Simulation summary

formula	space group	case	functional	remark	result
4-atom Sb cluster on H-terminated Ru(0001), H in fcc sites at full monolayer coverage	-	lowest heaped or upright form	r2SCAN+rVV10	-	shortest Sb-Sb distance within the cluster 2.84 Å; shortest distance to a surface H atom 2.28 Å; net Bader charge on the cluster 0.76 e; net Hirshfeld spin moment on the cluster 0.0 μB; adhesion energy against the free cluster frozen in this shape (positive if bound) 4.95 eV
(110) facet of CuBr	-	reaction Cu* + Br* + pyridine(g) → Cu vacancy + CuBr(py)(g) (py = pyridine) at a top Cu atom (originally bonded to 3 Br), 1.78 nm² cell	r2SCAN+rVV10	not checked against measurements; the whole slab distorted, so it may not be the real surface	overall reaction energy per atom removed 0.69 eV
amorphous mixed oxide of indium, gallium and zinc in the atomic proportions 1:3:6	-	metal with a share of the trapped electrons at an O vacancy (charge 0)	LAK on r2SCAN geometries	such values missed their lab check, which had only other elements; a learned potential made the glass; some sites may ionize in a larger cell	size of the quadrupole coupling C_Q of ¹¹⁵In (mean over 5 sites where that is In) 276 MHz; size of the quadrupole coupling C_Q of ¹¹⁵In (lowest of 5 sites where that is In) 185 MHz; size of the quadrupole coupling C_Q of ¹¹⁵In (highest of 5 sites where that is In) 344 MHz; scatter (1σ) of the size of the quadrupole coupling C_Q of ¹¹⁵In (over 5 sites where that is In) 64 MHz
additional beryllium atom in the amorphous Mo2C matrix	-	relaxed from the largest voids, mean over sites	r2SCAN	a learned potential made the glass	magnetic moment of Be (at rest) 0 μB; distance from Be to its nearest atom (at rest) 1.81 Å
Al7BN8	Cm, no. 8	Nb_{B} defect, an ordered alloy, with the pure elements as reservoirs	r2SCAN with HSE06 band edges	not converged with the cell's size; not checked against measurements	formation energy with Fermi level in mid gap -0.08 eV; most stable charge with Fermi level in mid gap 2 e
amorphous In-Zn oxide (In:Zn = 1:5)	-	Zn atom (bonded to 4 O; 2.87 Å from the defect) at interstitial H (charge -1; as H on metal; nearest metals Zn at 1.6 Å, Zn at 1.7 Å, Zn at 2.9 Å, Zn at 3.2 Å and Zn at 3.2 Å)	r2SCAN	not checked against measurements; a learned potential made the glass; usually not the lowest form at this charge; includes a lasting rearrangement of the glass; without the cell's charged background, about 0.2 eV higher per unit of positive charge; with the core hole its sign may differ	initial-state Zn 1s binding-energy shift (relative to its element's mean in the defect-free film) -0.69 eV; initial-state Zn 1s binding-energy shift (relative to the same atom without the defect) -0.44 eV
antiferrodistortive SrTiO3	-	Tc_{Ti} defect, charge -1, spin 1, about C2h symmetry, nucleus: Tc with 6 O at 1.98 to 2.02 Å, part of the defect and with the most spin	DD-PBE0 on HSE06 geometries	not checked against measurements; some of the distortion may be the host's own	quadrupole coupling eQVzz/h of ⁹⁹Tc -18.2 MHz
gas-phase ion-pair formation e⁻ + TeMe(NiPr2) → Te(NiPr2)⁺ + CH3⁻ + e⁻	-	-	CCSD(T)//ωB97X-D3(BJ)	not checked against measurements; a ground state's spin is unsure	thermochemical threshold energy at 0 K 9.04 eV
indium dangling bond with two P neighbours and one O neighbour plus an added F atom, near a HfO2/InP(001) (In-terminated) interface	-	1.0 Å into the InP from interface 2, the lower cation-terminated (001) face of InP against HfO2	HSE06	one site in one model	net spin moment (charge state 0) 0.00 μB; length of the F atom's shortest bond, to In (charge state 0) 2.159 Å; intrinsic atomic orbital (IAO) charge of the F atom (charge state 0) -0.60 e
Ti5Si3	P63/mcm, no. 193	vacancy-mediated Y diffusion, on Ti's site, paired with a vacancy of Ti	optB86b-vdW on r2SCAN geometries	the same calculation in r2SCAN missed its lab check; an upper bound	activation energy of diffusion at a fixed vacancy concentration 2.70 eV
Ta-doped rutile GeO2 (P42/mnm) with 4.17% of the Ge sites substituted (1.5×10²¹ cm⁻³)	-	periodic array of neutral dopants, at the undoped r2SCAN lattice, no spin-orbit coupling	r2SCAN	not checked against measurements; dopant states pin the Fermi level, so the carrier count is an estimate	magnetic moment per dopant 0.86 μB; magnetic moment on Ta 0.60 μB; magnetic moment on Ta's neighbors -0.05 μB
the reaction Si2H6* → 2 SiH3* on Ni/Si-terminated NiSi(111) precovered with 8.6 CO per nm²	-	1.16 nm² cell	rev-vdW-DF2	not checked against measurements; the surface itself rearranges; the layer rearranges into a higher form than its reference, and a lower one may exist	reaction energy (each species adsorbed separately) -0.59 eV
reaction ZrCpCl2* → ZrCpCl* + Cl* on Al-terminated D023-ZrAl3(110)	-	-	harmonic transition-state theory on RPBE//rev-vdW-DF2	-	log10 of the forward rate constant in s⁻¹ (200 °C) 9.1; log10 of the forward rate constant in s⁻¹ (300 °C) 9.8; log10 of the forward rate constant in s⁻¹ (400 °C) 10.2; log10 of the backward rate constant in s⁻¹ (300 °C, per site at unit coverages) 6.7
wz-CdSe (P6_3mc) with 2.78% Br substitution on the Se sublattice, 4.9×10²⁰ cm⁻³	-	periodic array of neutral dopants, at the undoped r2SCAN+rVV10 lattice, no spin-orbit coupling	LAK on r2SCAN geometries	not checked against measurements	Fermi level above the conduction band edge (undoped host with as many electrons in jellium) 1.017 eV
BN	P63mc, no. 186	wurtzite structure, in tension along [10-10], other stresses relaxed	RPBE	not checked against measurements	engineering tensile strain at the peak stress 11.7 %
Ag on Mo's site in free-standing monolayer 2H-MoSe2	-	-	HSE06	a lower bound, as the guest's own compounds aren't counted; not checked against measurements	formation energy when neutral (Mo-rich, with Ag from fcc Ag) 5.99 eV; formation energy when neutral (Se-rich, with Ag from fcc Ag) 3.69 eV
the reaction cyclo[CCH(O)CH2CH2CCHCH2CH2]* + O* → cyclo[CCCH2CH2CCH(O)CH2CH2]* + OH* on Ir(100)	-	-	rev-vdW-DF2	this method missed its lab check	activation barrier from the separately adsorbed reactants 1.08 eV
bulk SiGe (F-43m) in which V substitutes for 6.25% of the Ge (N_V = 1.5×10²¹ cm⁻³)	-	ordered alloy, periodic array of neutral dopants, at the undoped r2SCAN lattice, no spin-orbit coupling	r2SCAN	not checked against measurements	Fermi level below the valence band edge (undoped host with as many holes in jellium) 0.448 eV
clean Rh(111)	-	ordered monolayer of the phosphonic acid C11H26NO3P (R-PO(OH)2 → RPO3H* + ½ H2, R = 11-aminoundecyl), 4.02 molecules per nm², 1 per cell	optB88-vdW on rev-vdW-DF2 geometries	this kind of calculation missed its lab check; such changes were mostly too negative; noisy by about 0.05 eV	change in work function on coating -2.03 eV
amorphous In-Ga-Zn oxide (In:Ga:Zn = 3:1:1)	-	In atom (bonded to 6 O; 2.81 Å from the defect) at interstitial H (charge -1; as a hydroxyl; nearest metals Ga at 2.4 Å, Zn at 2.5 Å, In at 2.6 Å, In at 2.8 Å and In at 2.9 Å)	r2SCAN	not checked against measurements; a learned potential made the glass; it may ionize in a larger cell; metals trap two of the electrons, and in HSE06 such forms are almost never as stable as charge +1; includes a lasting rearrangement of the glass; without the cell's charged background, about 0.2 eV higher per unit of positive charge; with the core hole its sign may differ	initial-state In 1s binding-energy shift (relative to its element's mean in the defect-free film) 0.04 eV; initial-state In 1s binding-energy shift (relative to the same atom without the defect) 0.14 eV
gas-phase reaction HfI3 → HfI2 + I	-	-	r2SCAN-D4//PBE0-D3(BJ)	not checked against measurements	reaction enthalpy at 298 K 367.5 kJ/mol
α-cristobalite SiO2(101) surface with 4.9 NH2 groups per nm²	-	etch step (*O)3Si(NH2) + HCl(g) → (*O)3SiCl + NH3(g) (HCl replacing NH2), 1.63 nm² cell	rev-vdW-DF2//r2SCAN+rVV10	not checked against measurements; the surface is metastable, as it has a lower form	reaction energy (from the separated reactants to the separated products) -0.19 eV; reaction energy (from the separated reactants to the separated products, at the best site found) -0.29 eV; reaction energy (from the separated reactants to the adsorbed products, before desorption) -0.49 eV; desorption energy of the gaseous product 0.30 eV
fluorinated monoclinic HfO2(-111) surface (18.3 F/nm²)	-	surface Hf atom (bonded to 3 O, 4 F and H; 2.2 Å below the adsorbate-free surface's top heavy atom) beside intact adsorbed ZnEt2, coverage 0.76 per nm²	HSE06 ΔSCF on r2SCAN+rVV10 geometries	its lab check passed, but had no case like this; the surface is metastable, as it has a lower form; its calibration, in a metal, may not carry over; a bond of the surface opens; less sure, as electrons probably drifted into a level that the hole pulls down; less sure for a transition metal in a compound	core-level Hf 4f7/2 binding energy (from the vacuum level of the adsorbate-free surface, calibrated to one measured line) 24.64 eV
ZrC	Fm-3m	Cd migration by the vacancy mechanism, on C's site, paired with a vacancy of C	r2SCAN	-	Bader charge of Cd (at the transition state) -0.44 e; magnetic moment of Cd (at the transition state) 0 μB; relaxation volume (at the transition state) 24.0 Å³; shortest Cd-C distance (at the transition state) 2.31 Å; shortest Cd-Zr distance (at the transition state) 2.60 Å